Within HSE06 hybrid DFT, the AlZn3Ca(100) surface (I4mm, tetragonal) (slab thickness = 10.4 Å) is found to have an electronic DOS in a window of about ±0.2 eV centered on the Fermi energy of 0.396 states/eV per atom.
the Ti2Te3(001) surface (C2/m, monoclinic) (slab thickness = 17.3 Å) was studied in HSE06 hybrid DFT (remark: doubtful: it includes the strain energy of another functional's geometry), where its γ_surf equals 0.24 J m⁻².